Calculated properties

[mBJ] CaMgTi2O6 (Pmn21): hole mass (harmonic mean over directions) = 0.972 m_e
[LDA] Hg3 Mg1 S4 (P-43m): bulk modulus = 67 GPa
[PBEsol] Cu2 La2 Mg1 (Immm), keeping the La2Cu2Zn lattice: calculated band gap = 0.00 eV
[BEEF-vdW] C6N6S3 (P21): calculated smallest direct gap = 1.492 eV
[r2SCAN] C3 Ge2 Sn7 (Cm): density = 6.283 g/cm³, mean distance to the nearest neighbour = 2.297 Å, lattice constant a = 19.96 Å, lattice constant b = 3.414 Å, lattice constant c = 8.729 Å, β of the conventional cell = 115.9 °
[HSE06] As1 Ga6 N1 P4 (P3m1): calculated smallest direct gap = 0.291 eV
[SCAN] Ge1 Hf2 O8 Si1 (I-4), under biaxial strain of +1% in the (001) plane: electron effective mass = 1.42 electron masses
[HSE06+D3(BJ)] C11H7N (P2_1), biaxially strained by +2.25% in the (001) plane, cell otherwise fixed: calculated smallest direct gap = 3.523 eV, hole mass (harmonic mean over directions) = 2.786 m_e
[rVV10] C18H8N4O2 (C2/m), uniaxially strained by -2% along [100]: energy relative to the unstrained cell = 0.127 meV/atom, uniaxial stress, positive in tension = -0.216 GPa
[r2SCAN] In3 Pu1 (P4/mmm), under biaxial strain of +1.6% in the (001) plane (remark: not the ground state): calculated band gap = 0.00 eV
[PET-MAD-S 1.6 (machine-learned potential)] Cu1 Rh1 Ti6 (I4/mmm): shear modulus (Hill average) = 48.86 GPa, Young's modulus (Hill average) = 129.0 GPa, elastic constant C11 = 180.4 GPa, elastic constant C12 = 89.45 GPa, elastic constant C13 = 104.0 GPa, elastic constant C33 = 129.9 GPa
[SG4] thallium nitrite (TlNO2) (P3_121): hole mass (harmonic mean over directions) = 1.459 m_e